## orthorhombic La2OSe2 in Cmcm
r2SCAN results
energy of formation: -2.7 eV per atom

## tetragonal In2LaPd9 in P4/mmm
r2SCAN results
density of states within about 0.4 eV of the Fermi level: 0.596 states/eV per atom

## MgZn3Se3Te in Amm2, neutral Mg vacancy, 32-atom cell, from the pure elements
PET-MAD-S 1.6 (machine-learned potential) results
defect formation energy: 4.3 eV

## orthorhombic AsIn2P in Pca2_1, (100) facet, 10.9 Å film
r2SCAN results
ionization potential: 5.2 eV

## monoclinic Al2As7B2In4Sb in Cm
MACE-MPA-0 (machine-learned potential) results
shear modulus (Hill average): 24.55 GPa
Young's modulus (Hill average): 65.34 GPa
highest zone-centre vibration of the computed cell: 423.9 cm⁻¹
energy of mixing from In2AlBAs4 and In2AlBSb4 in the Amm2 structure: 11.60 meV/atom
Poisson's ratio (Hill average): 0.331
Vickers hardness (empirical estimate): 3.707 GPa

## rock-salt ThN in Fm-3m, (001) surface, 15.4 Å film
r2SCAN+SOC results
work function: 2.3 eV
observed: ThN (Fm-3m): work function 3.1 eV

## CaAuAs in P31m, neutral As vacancy (next to 3 Au and 6 Ca), 27-atom cell
PBEsol results
density of states within about 0.4 eV of the Fermi level: 0.227 states/eV per atom

## cubic BaH6IrNa in F-43m, Ni at the Ir position (NiIr), 1 in 4
HSE06 results
remark: doubtful: the cells may be in different spin or electronic states, so their differences needn't come from the stated change
theoretical widest gap near the Fermi level: 3.321 eV

## monoclinic CsIn2O2Rb in Cm
SevenNet-l3i5 (machine-learned potential) results
bulk modulus: 10 GPa

## Mg5MnPt6 in Immm
PET-OMat-S (machine-learned potential) results
energy of formation: -0.8 eV per atom

## hexagonal Cu3Sn in P6_3/mmc, Ta at the Sn position (TaSn), 1 in 6
r2SCAN results
density of states within about 0.4 eV of the Fermi level: 0.304 states/eV per atom

## FeSi-type ruthenium monosilicide in P2_13, Nb at the Ru position (NbRu), 1 in 16
BLYP results
remark: doubtful: it includes the strain energy of another functional's geometry
substitution energy: 0.8 eV

## orthorhombic Al2NiPd6 in Fmmm, (001) facet, 12.0 Å film
SOGGA results
work function: 4.9 eV

## rhombohedral strontium dithionate in R3, two-dimensional (2D) nanosheet, 3 layers
PBEsol+D3(BJ) results
ionization potential: 8.0 eV

## monoclinic BZr2 in C2/m
optB88-vdW results
density of states within about 0.4 eV of the Fermi level: 0.775 states/eV per atom

## orthorhombic Ag3PdPt4 in Amm2
PBEsol results
energy of formation: 0.0 eV per atom

## triclinic Cu5S7Si2 in P1, As at the Si position (AsSi), 1 in 4
rMS-RPBEl results
density of states within about 0.4 eV of the Fermi level: 0.389 states/eV per atom

## monoclinic Ga3In5N8 in Pm, neutral Ga on the In site (GaIn) (site 3 of 5), 32-atom cell, from the pure elements
SCAN+rVV10 results
remark: doubtful: it includes the strain energy of another functional's geometry
defect formation energy: -0.7 eV

## tetragonal Ir2NbRh in P4/mmm, neutral Rh on the Ir site (RhIr), 32-atom cell, from the pure elements
HSE06 results
remark: doubtful: it includes the strain energy of another functional's geometry
defect formation energy: 0.1 eV

## 2H-tungsten diselenide, Rh at the W position (RhW), 12.5% Rh
HSE06+D3(BJ) results
theoretical gap between filled and empty levels: 0.000 eV

## Ir5Co9 in P3m1
OFR2 results
density of states within about 0.4 eV of the Fermi level: 1.146 states/eV per atom
spin polarisation near the Fermi level: -11.70 %
largest spin moment on one atom: 1.771 μB

## tetragonal CaFeNP in P4/nmm, Na at the Ca position (NaCa), 1 in 8
r2SCAN+SOC results
remark: doubtful: it includes the strain energy of another functional's geometry
substitution energy: 2.3 eV

## Mg7Sb in P-6m2, Ag substituting for Mg (site 2 of 3), 1 in 42
PBEsol results
remark: doubtful
substitution energy: -0.2 eV

## BrH2Lu, two-dimensional (2D) nanosheet
PBEsol results
electron affinity: 3.1 eV